First-principles data

According to transition-state theory on rev-vdW-DF2//r2SCAN+rVV10 (no better than guessing on published processes), the initial uptake of tris(dimethylamino)silane with no inhibitor on bare W(110) versus amorphous SiO2 with 4.1 OH per nm² (precursor at 10 Pa) (remark: this method missed its lab check on sticking probabilities; first steps on ideal surfaces, not a film's selectivity; one patch of a glass that a learned potential made; the slab has a lower form; this approach missed its lab check on selectivity; uptake on W(110) may be too high) has a log10 of the uptake rate on W(110) over that on SiO2 (150 °C) of 2.9, a log10 of the uptake rate on W(110) over that on SiO2 (250 °C) of 3.8 and a log10 of the uptake rate on W(110) over that on SiO2 (350 °C) of 4.4.